RbTaOIBr3 in P1
functional: rVV10
compression modulus: 18 GPa

Hf2PtNiGe2 in R3m
functional: PBEsol
compression modulus: 159 GPa